formula  space group  method  result
Li7USe6  #146  DFT-r2SCAN  mean Bader basin volume (Li) 3.9 Å³; mean Bader basin volume (U) 19.5 Å³; mean Bader basin volume (Se) 42.0 Å³
BaAl4  #139  DFT-r2SCAN  mean Bader basin volume (Ba) 26.7 Å³; mean Bader basin volume (Al) 22.9 Å³
Tl2BaCeF8  #47  DFT-r2SCAN  mean Bader basin volume (Tl) 29.3 Å³; mean Bader basin volume (Ba) 24.4 Å³; mean Bader basin volume (Ce) 15.2 Å³; mean Bader basin volume (F) 15.4 Å³
SrRhCuSb2  P4/nmm  DFT-r2SCAN  mean Bader basin volume (Sr) 19.1 Å³; mean Bader basin volume (Rh) 22.4 Å³; mean Bader basin volume (Cu) 17.0 Å³; mean Bader basin volume (Sb) 26.6 Å³
MgAu6Zn8  R-3  DFT-r2SCAN  mean Bader basin volume (Mg) 5.9 Å³; mean Bader basin volume (Au) 23.7 Å³; mean Bader basin volume (Zn) 14.2 Å³
UOIBr2  #12  r2SCAN+rVV10  mean Bader basin volume (U) 17.4 Å³; mean Bader basin volume (O) 12.3 Å³; mean Bader basin volume (I) 46.8 Å³; mean Bader basin volume (Br) 36.7 Å³
Rh2PtZn  #8  DFT-r2SCAN  mean Bader basin volume (Rh) 14.5 Å³; mean Bader basin volume (Pt) 16.6 Å³; mean Bader basin volume (Zn) 10.5 Å³
CsCeO(AsO4)  #15  DFT-r2SCAN  mean Bader basin volume (Cs) 33.5 Å³; mean Bader basin volume (Ce) 16.6 Å³; mean Bader basin volume (As) 8.1 Å³; mean Bader basin volume (O) 17.1 Å³